Computed values

HSE gives an O vacancy next to substitutional N on the O site in rutile stannic oxide (charge +2, spin 1/2, about C2v symmetry, nucleus: Sn with 5 O at 2.03 to 2.06 Å and 1 N at 2.25 Å, 2.25 Å from the atom with the most spin) (remark: the isotropic part lacks core polarization) a smallest-magnitude principal value of the ¹¹⁹Sn hyperfine tensor of 143 MHz, an intermediate-magnitude principal value of the ¹¹⁹Sn hyperfine tensor of 143 MHz and a tin-119 hyperfine tensor eigenvalue with the largest absolute value of 162 MHz.